DFT results

rutile-structured TiO2 with 2 gallium substituted for titanium and 1 missing oxygen atom per 8 formula units, (110) epilayer commensurately strained on IrO2, most stable atomic arrangement identified, sp. gr. P1 / PBEsol (remark: not checked against measurements; for one orientation of the dopants; the film keeps a shear from its dopants' order) / in-plane epitaxial strain applied through basal lattice constant a (positive for tension): -2.65 % / ε_in-plane imposed through lattice constant c (tensile strain positive): 6.28 %